DFT results

Pd2Au4In3, (001) surface slab, thickness ≈ 8 Å, indices referred to the ordered cell, Ga substituted for the outermost In by HSE06 => vacuum work function 4.71 eV
Ba2IrNiZn6 (R-3m), (11-20) surface, 13.2 Å film by optB88-vdW => vacuum work function 2.51 eV
Au4ZnGe (100) surface (Fddd, #70), slab thickness = 9.4 Å by r2SCAN => vacuum work function 4.64 eV
ordered TaW0.5Mo0.5P2 (11-20) surface (P-6m2, #187), slab thickness = 4.9 Å by PBEsol => vacuum work function 4.57 eV
Au4Ag5In (100) surface (C2/m, #12), slab thickness = 7.2 Å by r2SCAN+D3(BJ)-ATM => vacuum work function 4.33 eV
Ti2Rh3, (001) film, about 8 Å thick, with Ni for the outermost Rh by LDA => vacuum work function 5.29 eV
V8Cr (100) surface (I4/mmm, #139), slab thickness = 17.7 Å by HSE03 => vacuum work function 3.73 eV
Pd8Al (I4/mmm), (001) surface, 7.7 Å film by vdW-DF => vacuum work function 4.91 eV
Ca2Mg4Zn, (0001) surface slab, thickness ≈ 15 Å, indices referred to the ordered cell, Li substituted for the outermost Mg by HSE06 => vacuum work function 3.44 eV
BaZrIr (100) surface (P4/nmm, #129), slab thickness = 7.0 Å by vdW-DF3-opt1 => vacuum work function 3.03 eV
Ni4Cu3Al (100) surface (I4/mmm, #139), slab thickness = 9.0 Å by N12 => vacuum work function 4.43 eV
Sc2In2S (11-20) surface (R-3m, #166), slab thickness = 3.5 Å by PBEsol => vacuum work function 3.81 eV
FeRh2Ge (100) surface (I4/mmm, #139), slab thickness = 4.0 Å by PBEsol => vacuum work function 4.73 eV
CaCu4Zn2, (101) surface slab, thickness ≈ 8 Å, indices referred to the ordered cell, Au substituted for the outermost Cu by r2SCAN => vacuum work function 4.68 eV
La2Ni3Ge (11-20) surface (P-6m2, #187), slab thickness = 8.2 Å by HSE06 => vacuum work function 3.54 eV
PdS (101) surface (P4_2/mmc, #131), slab thickness = 15.1 Å by PBEsol => vacuum work function 5.51 eV